| Formula | Symmetry | Case | Method | Remark | Result |
|---|---|---|---|---|---|
| the aqueous cleavage of the Ge-Ge bond of GeH2-Ge on an edge of a ten-atom cage cut from germanium and capped with H, as on a (100) face (a cluster model of germanium) by water | - | 3 further explicit waters, in pure water, direct path with no adduct | LC-ωPBE-D3(BJ)/SMD//B3LYP-D4 | this method missed its lab check; rough, as its top isn't a saddle; ωB97M-V's barriers for Ge and SiGe are far above those from measured etch rates | Gibbs free energy of activation ΔG‡ at 25 °C for the greatest climb from the reactants or any previously reached minimum 189.1 kJ/mol; log₁₀(k_TST/s⁻¹) per bond (pure H₂O, 25 °C) -20.3 |
| amorphous InGaZnO4 with 6.9 OH per nm² | - | band of the O-C stretch of CH2 bonded to C and O (mixed with the C-C stretch of CH3 bonded to C; 2 modes per cell) at the reacting site after the step O-H* + Si(OEt)4 → O-Si(OEt)3* + EtOH, 1.2 nm² cell | r2SCAN+rVV10 | such values missed their lab check in r2SCAN+rVV10; one small patch, and a learned potential made the glass; the product may have lower forms | lower end of the band's harmonic frequency range 1061 cm⁻¹; position of the band's highest-lying mode in the harmonic approximation 1071 cm⁻¹ |
| monoclinic Ga2O3 | - | Se_O defect, charge +1, spin 1/2, on the O site with 3 Ga at a mean 1.91 Å, about C1 symmetry, nucleus: Ga with 5 O at 1.92 to 2.14 Å and 1 Se at 2.40 Å, 2.4 Å from the atom with the most spin | DD-PBE0 on HSE06 geometries | this charge is never the stable one | CQ(⁶⁹Ga) -14.0 MHz; Voronoi spin population of the atom 0.000 electrons |
| amorphous phase of Y2Si2O7 | - | one N2 molecule, min.-energy site, 1 cell, d(center–nearest atom) = 2.23 Å in pristine glass, min. contact d(N···O) = 2.57 Å | r2SCAN on r2SCAN+rVV10 geometries | not checked against measurements; a learned potential made the glass; bonds of the glass change | dissolution energy (referenced to the free gas, negative if favorable) 0.61 eV |
| a shorted capacitor of polar (Pca21) Hf0.5Zr0.5O2 (111) between Ru(0001) electrodes | - | 6 cation planes thick, ordered alloy, hcp Ru strained to fit the film, abrupt single-domain model, polarization counted from cubic fluorite, with Zn in place of all the outermost cations and 1 O removed for each outermost cation at its top interface, polarized away from the top interface | PBEsol on r2SCAN+rVV10 geometries | the same calculation in HSE06 missed its lab check | electron injection barrier at the electrode from which the polarization points away 2.60 eV; φBn at the interface where P points from the film into the electrode 1.69 eV; hole Schottky barrier height with polarization pointing away from the interface 1.41 eV; Schottky barrier for holes ΦBp (P toward the contact) 2.31 eV |
| monoclinic ZrO2 | P21/c | Ca on Zr's site next to interstitial H, charge 0, spin 1/2, about C1 symmetry, nucleus: Zr with 7 O at 2.09 to 2.17 Å, 2.09 Å from the atom with the most spin | DD-PBE0 on HSE06 geometries | this charge is never the stable one | e²qQ/h (⁹¹Zr) -37.2 MHz; Voronoi spin population of the atom -0.020 electrons |
| HCOOH(ads) → HCO(ads) + OH(ads) on Cl-covered Ru(0001), initial Cl coverage 5.9 atoms nm⁻² | - | 1.02 nm² of surface per periodic cell | harmonic transition-state theory on rev-vdW-DF2 | this method missed its lab check on clean surfaces' barriers; the barrier may be too high, as the path starts above the reactants' lowest state | log10 of the forward rate coefficient in s⁻¹ at 200 °C 3.0; log10 of the forward rate coefficient in s⁻¹ at 300 °C 4.6; log10 of the forward rate coefficient in s⁻¹ at 400 °C 5.7; base-10 logarithm of the per-site reverse rate constant in s⁻¹ at 300 °C and unit coverages 5.7 |
| bare Ir(111) surface | - | band of the wag of CH2 bonded to C and Ir (one mode per cell) at the reacting site after the step Pt(MeCp)Me3 → C9H15Pt* + H* (Pt(MeCp)Me3 dissociates at a C-H bond of the ring's methyl), cell covering 1.0 square nanometres | rev-vdW-DF2 | such values missed their lab check in r2SCAN+rVV10; the product may have lower forms | harmonic frequency 990 cm⁻¹ |
| zinc-blende Si0.5Ge0.5 | - | B_Ge–V_Si pair, an ordered alloy, charge -1, C3v symmetry, local vibrational mode: the 3rd highest of 3, 2-fold degenerate, in a phonon gap | DFT-r2SCAN | the ground state's spin is unsure; another spin is lower in r2SCAN | mode KE fraction on one Si at 2.03 Å from defect B (max. of 3 values) 0.16; kinetic energy fraction of the mode localized on the 2nd largest contributor of the 3 Si neighbors at 2.03 Å from the defect B 0.16; fraction of the mode's kinetic energy on a Si atom 2.03 Å from the defect's B atom (3rd largest fraction among 3 such atoms) 0.16; fractional contribution of the defect's boron atom to the kinetic energy of the mode 0.11; mode kinetic energy fraction on the top contributor of 6 nearby Ge atoms 0.04; fraction of the mode's kinetic energy on a nearby Ge atom (2nd largest contribution among 6 such atoms) 0.04 |
| zircon (O4SiZr) | - | Re_Si defect | DFT-HSE06 | - | shortest Re–O separation, defect charge -5 1.97 Å; Re dopant offset from the lattice site at q = -5 0.59 Å |
| 2H-MoSe2 | - | Ni_Mo defect | DFT-HSE06 | this method missed its lab check on levels | zero-phonon line for electron capture in charge state 0 0.83 eV; Franck-Condon shift dFC for capture of an electron by a center of charge 0 0.03 eV; PL peak position for radiative electron capture by the 0 charge state 0.81 eV; emission FWHM at 300 K for electron capture in charge state 0 0.09 eV |
| SiO2 on Si0.75Ge0.25(001) strained to Si | - | Si atom (bonded to 3 Si at 2.34 to 2.36 Å and 1 Ge at 2.37 Å; 4.9 Å from the defect's centre; 7.6 Å into the Si0.75Ge0.25 from the interface) at interstitial H (charge +1; 6.8 Å into the Si0.75Ge0.25 from the interface) in a stack | DFT-HSE06 | one small model of the interface; the alloy is an ordered stand-in | silicon partial atomic charge (IAO scheme, ground state) 0.02 e |
| Pt2Si (platinum silicide) | I4/mmm | freestanding (001) thin film (t = 3.08 nm), 21 atomic layers, Si-terminated on both sides, T = 300 K, transport along [010], projected onto atomic spheres | DFT-r2SCAN | - | fraction of the ballistic conductance carried by layer 1 from the top (Si) 2.5 %; fraction of the ballistic conductance carried by layer 2 from the top (Pt) 8.0 %; fraction of the ballistic conductance carried by layer 3 from the top (Si) 0.7 %; fraction of the ballistic conductance carried by layer 4 from the top (Pt) 8.8 %; fraction of the ballistic conductance carried by layer 5 from the top (Si) 1.0 %; fraction of the ballistic conductance carried by layer 6 from the top (Pt) 8.4 % |
| HfZrO4 | Pc | Sr on Hf's site next to interstitial H, polar orthorhombic phase, Hf and Zr in alternate (001) planes, charge -3, atom: Sr with 7 O at 2.34 to 2.51 Å and 1 H at 2.40 Å, part of the defect | PBEsol ΔSCF on r2SCAN geometries | such values missed their lab check, which had only other elements | Sr 3d core-level binding energy shift relative to substitutional Sr on the Hf site in charge state -2 0.09 eV |
| an Al vacancy near the interface of SiO2 on the polar faces of Al0.25Ga0.75N | - | 3.9 Å into the Al0.25Ga0.75N from interface 2, the N face, (000-1), of Al0.25Ga0.75N against SiO2, at a site bonded to 4 N | DFT-HSE06 | one site in one model; this method missed its lab check | Fermi contact coupling of 14N at the atom carrying the most spin, charge state 0 12.0 MHz |
| hydrogenated amorphous silicon carbide (SiC:H) with 42% H (modelled as Si40C44H60) | - | reaction Si-C + HBr → Si-Br + H-C of one molecule with one Si-C bond, at one 1.9 Å bond picked for a low transition state, with the attacked Si bonded to 4 C, and the leaving C to 4 Si at angles of 84°, 104° and 136° to the bond | PBE0-D3(BJ) on r2SCAN+rVV10 geometries | the glass is a bond-switching model | calculated zone-centre energy gap of the cell prior to the molecule's arrival 4.57 eV; calculated HOMO–LUMO gap of the product cell at Γ 4.49 eV |
| In-Ga-Zn oxide (amorphous, 1:3:2 metal atomic ratio) | - | Ga atom (bonded to 5 O; 3.31 Å from the defect) at interstitial H (charge +1; as a hydroxyl; nearest metals Ga at 2.4 Å, Ga at 2.5 Å, Ga at 2.5 Å, Zn at 2.6 Å and In at 3.1 Å) | LAK on r2SCAN geometries | such values missed their lab check; a learned potential made the glass | ⁷¹Ga quadrupole coupling constant (C_Q) 9.4 MHz |
| Si(001)-2×1 with adsorbed H on all spectator sites | - | band of the rock of GeH2 bonded to two Ge (mixed with the rock of GeH3 bonded to Ge; one mode per cell) at the reacting site after the step Ge2H6(g) → Ge2H5* + H* (at the two atoms of one dimer (bare Ge and bare Ge)), cell covering 2.4 square nanometres | r2SCAN+rVV10 | the product may have lower forms | harmonic frequency 311 cm⁻¹; harmonic wavenumber with deuterium substituted for hydrogen 236 cm⁻¹ |
| SiO2(101) (α-cristobalite, 4.9 single silanols/nm²) | - | band of the Si-O stretch of OH bonded to Si (mixed with the motion of the slab's own bonds; bend of OH bonded to Si; 7 modes per cell) at the reacting site before the step Hf-O-H* + ZrCl4 → Hf-O-ZrCl3* + HCl (earlier: HfCl4 binds at O-H and loses Cl as HCl, then H2O replaces the grafted group's Cl with OH, releasing HCl (three times)), cell covering 1.6 square nanometres | r2SCAN+rVV10 | - | d_avg of the bonds involved in the stretching mode 1.620 Å; bond-projected interatomic force constant in Cartesian coordinates 27.8 eV/Å²; proportion of the band due to the named motion 60 % |
| amorphous In-Zn-O with In:Zn = 5:1 | - | In atom (bonded to 5 O at 2.02 to 2.22 Å), sample 7, generated by quenching, no defect introduced | DFT-r2SCAN | such values missed their lab check, which had only other elements; a learned potential made the glass | ¹¹⁵In C_Q 252 MHz; ηQ 0.67 |
| bare (-111) surface of monoclinic HfO2 | - | Ta atom (in C8H24N4Ta; bonded to 4 N, and to 2 O of the surface) of the adsorbed product of the step Ta(NMe2)5 → Ta(NMe2)4* + NMe2*, areal coverage of 0.76 per square nanometer | r2SCAN on r2SCAN+rVV10 geometries | the product may have lower forms; less sure, as electrons probably drifted into a level that the hole pulls down | atoms-in-molecules (AIM) charge on Ta with the core vacancy present and its charge counted 2.43 e; core-hole-induced increase in the adsorbate's Bader electron count (overestimates CT) 0.40 |
| reaction Ni(Me-amd)* + H* → Ni* + HMe-amd* on Al-terminated NiAl(100) | - | HMe-amd: N,N'-dimethylacetamidine, Me-amd: N,N'-dimethylacetamidinate | harmonic transition-state theory on RPBE//rev-vdW-DF2 | - | log10 of the forward reaction rate per site in s⁻¹ at unit coverages and 200 °C -3.1; log10 of the forward reaction rate per site in s⁻¹ at unit coverages and 300 °C -0.3; log10 of the forward reaction rate per site in s⁻¹ at unit coverages and 400 °C 1.7; base-10 logarithm of the per-site reverse rate constant in s⁻¹ at 300 °C and unit coverages 0.5 |
| Ta2C | P-3m1 | Ge on Ta's site | RPBE on r2SCAN geometries | not checked against measurements | solution energy of Ge relative to bulk Ge and bulk Ta 3.30 eV |
| C | Fd-3m | Mg_C–Sn_C pair, charge +2, spin 1, about C3v symmetry, nucleus: C with 4 C at 1.50 to 1.55 Å, 1.5 Å from the atom with the most spin, mean of 3 alike | r2SCAN on HSE06 geometries | probably depends on the cell's size; in a test radical the isotropic part was over 25% off the all-electron value | A_iso(¹³C) -4.00 MHz; dipolar part of the ¹³C hyperfine interaction, (A∥ − A_iso)/2 0.72 MHz |